Simulation summary

PtRu$_2$ (P$\bar{6}$2m) / GGA-PBE / mean atomic volume: 14.3 Å³ per atom